DFT results

Formula & Space group & System & Method & Result & measured \\
\hline
rhombohedral V3N2 & R-3m & - & r2SCAN meta-GGA & net spin moment 0.00 μB per atom & - \\
3R-CuRhO2 & - & - & HSE06 hybrid DFT & formation enthalpy -0.82 eV per atom & - \\
cubic K4MgI6 & Im-3m & - & r²SCAN+rVV10 & ρ 3.23 g/cm3; energy relative to competing phases 58 meV per atom; cohesive energy per atom 2.80 eV per atom & - \\
orthorhombic Cs2BaO2 & Pbcn & - & r²SCAN+rVV10 & atomic volume 27.5 Å³ per atom & - \\
SnMoO4 & I41/a & - & HSE06 hybrid DFT & computed energy gap 2.23 eV & - \\
cubic Os2AlSi & Fm-3m & - & DFT (PBEsol) & ρ 14.02 g/cm3; DOS at the Fermi level 0.46 per eV per atom & - \\
hexagonal SrRh4Ga3Ge3 & P-6m2 & - & r2SCAN meta-GGA & ρ 8.36 g/cm3; cohesive energy per atom 4.50 eV per atom; DOS at the Fermi level 0.53 per eV per atom & - \\
trigonal HfZnP2 & P3m1 & - & HSE06 hybrid DFT & computed energy gap 0.00 eV & - \\
monoclinic mercurous sulphate & P2/c & - & r²SCAN+rVV10 & formation enthalpy -1.08 eV per atom & formation enthalpy -743.1 kJ/mol, or -1.1 eV/atom (monoclinic, 298 K) \\
orthorhombic lead metaborate & Pbcn & - & r2SCAN meta-GGA & clamped-ion dielectric permittivity ε(∞) 3.49; frequency of the lowest Γ-point optical mode 28 1/cm; wavenumber of the highest vibrational mode at the Brillouin zone center with TO–LO splitting 1545 1/cm & - \\
rhombohedral Ca2GaSiI & R3m & - & r²SCAN+rVV10 & formation enthalpy -0.96 eV per atom & - \\
rhombohedral KHgBi & R3m & - & r²SCAN+rVV10 & ρ 6.60 g/cm3; energy relative to competing phases 51 meV per atom; cohesive energy per atom 1.71 eV per atom; DOS at the Fermi level 0.05 per eV per atom & - \\
PtI2 & Pnma & - & r²SCAN+D4 & atomic volume 35.9 Å³ per atom & - \\
Na2MgSiS4 & I-42m & - & r2SCAN meta-GGA & net spin moment 0.00 μB per atom & - \\
tetragonal Tl4SrV2O8 & I41/a & - & r²SCAN+rVV10 & εs 15.7 & - \\
CaBeGe & P4/nmm & - & r²SCAN, for the best-conducting or the mean polarisation & energy of the lowest-lying plasmon mode for the most conducting or the mean polarization 14.55 eV & - \\
NiCuBe2 & P4/mmm & - & r2SCAN meta-GGA & maximum magnetic moment on an individual atom 0.26 μ_B; spontaneous magnetization 0.00 T; absolute DOS spin polarization at EF 0.0 %; energy change from FM to the most stable non-FM ordering -3 meV per magnetic atom & - \\
orthorhombic YRuSi & Pnma & - & r2SCAN meta-GGA & signed spin polarisation of the current (majority +, minority −) 0.0 %; ωp,min over all directions 2.02 eV; largest principal plasma frequency 3.80 eV; product of bulk resistivity and electron mean free path 16.9 10⁻¹⁶ Ω m²; product of bulk resistivity and mean free path along the most favourable axis 11.5 10⁻¹⁶ Ω m²; resistivity times electron mean free path along the axis where the product is largest 30.6 10⁻¹⁶ Ω m² & - \\
trigonal TlInSiF6 & P3m1 & - & the Bethe-Salpeter equation (on r²SCAN's bands) & S1 exciton binding energy (BSE) 0.939 eV; energy of the first bright exciton relative to the lowest singlet exciton 0.000 meV; energy difference ΔE between the first non-dark singlet state and the lowest singlet state 0.000 meV; total oscillator strength f_tot of the first bright exciton 3.18 per nm³; oscillator strength of the first bright exciton along its strongest polarization direction 9.5 per nm³; exciton singlet–triplet splitting 1531.3 meV & - \\
rhombohedral HgPdF6 & R-3 & - & r²SCAN+rVV10 & atomic volume 13.4 Å³ per atom & - \\
Tl4SnS3 & I4cm & - & r²SCAN+rVV10 & hole effective mass in the heaviest direction 0.69 m_e; separation ΔE between the top valence band and the next lower band at the hole band edge 0.11 eV; minimum interband spacing to the next-higher band over near-edge electron states 0.03 eV; minimum splitting between the top two valence bands near the VBM 0.00 eV; abs(Ec↑ − Ec↓) 0.00 eV; depth of the highest opposite-spin valence state below the valence band maximum 0.00 eV & - \\
rhombohedral NaTlTe2 & R-3m & - & r²SCAN+rVV10 & formation enthalpy -0.43 eV per atom & - \\
tetragonal LuZn3Sn & I4mm & - & DFT (PBE) & formation enthalpy -0.24 eV per atom & - \\
orthorhombic TiHCl & Pmmn & - & r2SCAN meta-GGA & minimum plasma frequency over polarization directions 0.39 eV; flat-surface solar absorptance 62 %; LSPR quality factor −ε′/ε″ (λ = 633 nm) 0.00; spectral reflectance at 633 nm 31 %; T_vis (daylight, 10 nm thick film) 44 %; absolute reflectance anisotropy between polarizations at 633 nm 1 points & - \\
CsPdTlAs2 & Pmma & - & r2SCAN meta-GGA & atomic volume 32.8 Å³ per atom & - \\
RbSrAu4 & P6/mmm & element: Au & a learned potential, harmonic, on a structure that the potential relaxed and DFT didn't & lowest zone-center optical phonon frequency (MLIP, imaginary shown as negative) 42 1/cm; highest Γ-point phonon frequency without LO-TO splitting (machine-learning potential) 130 1/cm; lowest vibrational wavenumber among modes that double the unit cell (machine-learned force field, negative when imaginary) -6 1/cm; maximum phonon frequency (machine-learning potential) 139 1/cm & - \\
cubic CaPbF4 & Fd-3m & - & HSE06 hybrid DFT & net spin moment 0.00 μB per atom & - \\
hexagonal ScCo3B2 & P6/mmm & - & r2SCAN meta-GGA & ρ 6.67 g/cm3; energy relative to competing phases 7 meV per atom; cohesive energy per atom 5.56 eV per atom; DOS at the Fermi level 0.33 per eV per atom & - \\
tetragonal Lu8Os3O12F24 & P-4m2 & - & r2SCAN meta-GGA & formation enthalpy -3.24 eV per atom & - \\
C15 CaNi2 & Fd-3m & - & r²SCAN, from the optical spectrum & intraband plasma energy ħω_p 3.30 eV & - \\
rhombohedral ScNb2B4C & R-3m & - & r2SCAN meta-GGA & atomic volume 10.0 Å³ per atom & - \\
orthorhombic RuBr2F & Immm & - & r²SCAN, from the optical spectrum & intraband plasma energy ħω_p 1.76 eV & - \\